Crystal  Space group  System  Method  Remark  Result
Ba2In2Bi2P  C2/m  (010) surface, 10.8 Å film  DFT-PBEsol  doubtful  electronic DOS in a window of about ±0.2 eV centered on the Fermi energy 0.277 states/eV per atom
SrAuGa2Sn  No. 44  -  DFT (LDA)  -  electronic DOS in a window of about ±0.2 eV centered on the Fermi energy 0.322 states/eV per atom
SrAg2In5  -  film with its surfaces parallel to the (010) planes, around 12 Å in thickness, indices relative to the ordered structure's axes, outermost In exchanged for Ga  DFT (r2SCAN)  -  electronic DOS in a window of about ±0.2 eV centered on the Fermi energy 0.373 states/eV per atom
GdB2  -  film with its surfaces parallel to the (11-20) planes, ~8 Å thick  DFT (r2SCAN)  -  electronic DOS in a window of about ±0.2 eV centered on the Fermi energy 0.401 states/eV per atom; spin polarization near the Fermi level -11.57 %; largest atomic spin magnetic moment 7.172 μB
PtAu5Ag4  No. 123  -  DFT-PBEsol  -  electronic DOS in a window of about ±0.2 eV centered on the Fermi energy 0.302 states/eV per atom
(0001) RhPt3Sb8 surface  No. 148  thickness t = 7.4 Å  DFT (r2SCAN)  -  electronic DOS in a window of about ±0.2 eV centered on the Fermi energy 0.508 states/eV per atom
Sr2CoPtO6  -  film with its surfaces parallel to the (100) planes, ca. 8 Å thick, outermost oxygen exchanged for selenium  hybrid DFT (HSE06)  -  electronic DOS in a window of about ±0.2 eV centered on the Fermi energy 0.185 states/eV per atom; spin polarization near the Fermi level 99.84 %; largest atomic spin magnetic moment 2.879 μB
Rh2Co3Ni  P3m1  -  vdW-DF-cx  -  electronic DOS in a window of about ±0.2 eV centered on the Fermi energy 1.231 states/eV per atom; spin polarization near the Fermi level -19.21 %; largest atomic spin magnetic moment 1.653 μB